{"formula": "RbLi₆BiO₆", "sg": "R3̄m, rhombohedral", "xc": "GGA-PBE", "electron effective mass [electron masses]": 0.47}